Simulation summary

According to HISS, an Al vacancy near the interface of pseudomorphic Al$_{0.5}$Ga$_{0.5}$N on GaN(0001) (3.5 Å into the Al0.5Ga0.5N from interface 2, the N face, (000-1), of GaN against Al0.5Ga0.5N, at a site bonded to 4 N) (remark: one site in one model; the same calculation in HSE06 missed its lab check) has a 0/-1 CTL relative to the GaN VBM of 1.51 eV, a -1/-2 CTL relative to the GaN VBM of 2.15 eV and a -2/-3 CTL relative to the GaN VBM of 2.49 eV. According to r2SCAN, an interfacial N-vacancy–H complex in the coherently strained Al$_{0.25}$Ga$_{0.75}$N/GaN(0001) heterostructure (1.0 Å into the Al0.25Ga0.75N from interface 1, the Ga face, (0001), of GaN against Al0.25Ga0.75N) (remark: one site in one model; a metastable level in HSE06; the same calculation in HSE06 missed its lab check) has a +1/0 CTL relative to the GaN VBM of 1.57 eV. According to HISS, oxygen vacancy (V_O) in the vicinity of the Al$_2$SiO$_5$/GaN(0001) interface (1.5 Å into the amorphous Al2SiO5 from interface 2, the N face, (000-1), of GaN against Al2SiO5, at a site bonded to 2 Al + 1 Si) (remark: one site in one model; a metastable level in HSE06; the same calculation in HSE06 missed its lab check) has a +1/0 CTL relative to the GaN VBM of 2.57 eV. According to TASK, V_Ga near the interface of SiO$_2$ with the (1$\bar{1}$00) face of GaN (0.6 Å into the GaN from interface 2, at a site bonded to 3 N + 1 O) (remark: one site in one model; a metastable level in HSE06; includes a wider rearrangement of the stack; not converged with the cell's size; the same calculation in HSE06 missed its lab check) has a 0/-1 CTL relative to the GaN VBM of 2.88 eV. At the HSE06 level, a V_N–H complex near the Al$_2$O$_3$/GaN(0001) interface (1.5 Å into the GaN from interface 1, the Ga face, (0001), of GaN against Al2O3) (remark: one site in one model; a metastable level; includes a wider rearrangement of the stack; its depth differs with its charge; this method missed its lab check) shows a +1/0 CTL relative to the GaN VBM of 1.65 eV. At the HSE06 level, V_Ga near the interface of HfO$_2$ with the (0001) face of GaN (6.1 Å into the GaN from interface 1, the Ga face, (0001), of GaN against HfO2, at a site bonded to 4 N) (remark: one site in one model; a metastable level; the defect moves or rebonds away from this site; a broken-symmetry spin state; this method missed its lab check) shows a +2/+1 CTL relative to the GaN VBM of 1.24 eV, an E$_C$ − E$_t$ (+2/+1, GaN) of 1.97 eV, a thermodynamic transition level ε(+2/+1) relative to the valence band maximum of amorphous HfO$_2$ of 2.36 eV and a (+2/+1) charge transition level below the CBM of amorphous HfO$_2$ of 3.19 eV. At the HSE06 level, Si on Ga's site with added H near the interface of Si3N4 on the polar faces of GaN (0.8 Å into the GaN from interface 1, the Ga face, (0001), of GaN against Si3N4) (remark: one site in one model; its depth differs with its charge; this method missed its lab check) shows a +2/0 CTL relative to the GaN VBM of 2.73 eV.